| compound | space group | method | result |
|---|---|---|---|
| RbSrSiO4H | No. 4 | r2SCAN | electron DOS mass m_de 0.47 m_0; CB effective density of states at room temperature 8.1e+18 per cm³; gap to the next-higher conduction band 1.32 eV; hole effective mass m_p* 3.1 m_0; m_h* (DOS) 7.2 m_0; effective valence band density of states (300 K) 4.8e+20 per cm³ |
| CoZn13 | C2/m | r2SCAN | bulk modulus B_0 103 GPa |